Calculated properties

[PBE0-D3(BJ) on r2SCAN+rVV10 geometries] GeSe (amorphous), reaction Ge-Se + NH3 → Ge-NH2 + H-Se of one molecule with one Ge-Se bond, one typical 2.4 Å bond, attacked Ge coordination: 2 Se + 2 Ge, leaving Se coordination: 2 Ge, angle at leaving Se: 96° (remark: not checked against measurements; a learned potential made the glass; other bonds change too): energy of the molecular precursor state relative to the gas-phase molecule plus the empty glass = -0.19 eV
[PBEsol on HSE06 geometries] monoclinic HfO2, O_i-Sn_Hf associate, +1 charge state, S = 1/2, symmetry close to C1: net unpaired spin on all hafnium atoms combined = -0.01 electrons, net unpaired spin on all oxygen atoms combined = 1.01 electrons, net unpaired spin on all tin atoms combined = 0.01 electrons